First-principles data

zirconium titanium nitride Zr4Ti3N7 [P-1, no. 2], neutral antisite Zr on the Ti sublattice (Zr_Ti) (site 1 of 2), 28 atoms per supercell, pure elements as reference | PBEsol | formation energy: 0.0 eV
intermetallic Sr2Pd3InSn4 [P-4m2, no. 115], neutral Pd monovacancy (V_Pd) (8-fold site), 30 atoms per supercell, pure elements as reference | HSE06 (remark: doubtful: it includes the strain energy of another functional's geometry) | formation energy: 1.6 eV
VPt12Au3 [P4/mmm], neutral Au vacancy (site 2 of 2), 32-atom cell, from the pure elements | r2SCAN | formation energy: 0.5 eV
La4IrPdTe2 [P2/m], neutral Te vacancy (site 1 of 2), 32-atom cell, from the pure elements | r²SCAN+SOC (remark: doubtful: it includes the strain energy of another functional's geometry) | formation energy: 3.7 eV